Simulation summary

With r2SCAN with HSE06 band edges, we obtain for Ti on Y's site in YAG (Y3Al5O12) in Ia-3d a full width at half maximum of the emission band at 300 K for hole capture at charge 0 of 0.63 eV.

With r2SCAN+rVV10 with HSE06 band edges, we obtain for N on Te's site in Ba4In2Te2Se5 in P4/mbm an emission FWHM at 300 K for electron capture in charge state 0 of 0.42 eV.

Calculations on an Al_Si center in SiO2 (silicon dioxide) in C2221 with r2SCAN with HSE06 band edges (remark: further charges may be stable) yield an emission FWHM at 300 K for electron capture in charge state 0 of 0.87 eV.

Calculations on a v_O center in GaAlO3 in R32 (site 9e at 0.71 0 0.5) with r2SCAN with HSE06 band edges yield an emission FWHM at 300 K for electron capture in charge state +1 of 0.80 eV.

With r2SCAN with HSE06 band edges, we obtain for a Tm-for-Cu substitution in chalcopyrite copper thiogallate (remark: further charges may be stable) a full width at half maximum of the emission band at 300 K for hole capture at charge 0 of 0.41 eV.

Calculations on a Nb_Ta center in Li4TaNb3O12 in R3 with r2SCAN with HSE06 band edges (remark: further charges may be stable) yield an emission FWHM at 300 K for electron capture in charge state +3 of 0.80 eV.

With r2SCAN with HSE06 band edges, we obtain for a v_O center in B-type scandia in C2/m (site 4i at 0.03 0 0.66) (remark: further charges may be stable) a full width at half maximum of the emission band at 300 K for hole capture at charge +1 of 0.70 eV.

Calculations on Er on Zn's site in Zn2Ge2AsP3 in C2 with r2SCAN with HSE06 band edges yield a full width at half maximum of the emission band at 300 K for hole capture at charge 0 of 0.19 eV.

Calculations on a v_Rb center in NASICON-type RbSn2(PO4)3 (site 3a at 0 0 0) with r2SCAN with HSE06 band edges (remark: further charges may be stable) yield an emission FWHM at 300 K for electron capture in charge state 0 of 0.84 eV.

With r2SCAN+rVV10 with HSE06 band edges, we obtain for interstitial P in h-BN in P63/mmc a full width at half maximum of the emission band at 300 K for hole capture at charge -1 of 0.62 eV.

Calculations on a Li_Zn center in SrZn2(AsO4)2 in P21/c (site 4e at 0.43 0.07 0.72) with r2SCAN with HSE06 band edges (remark: further charges may be stable) yield an emission FWHM at 300 K for electron capture in charge state 0 of 0.74 eV.

Calculations on a v_Ga center in Ga2SiSe in I-42d with r2SCAN with HSE06 band edges yield a full width at half maximum of the emission band at 300 K for hole capture at charge -2 of 0.31 eV.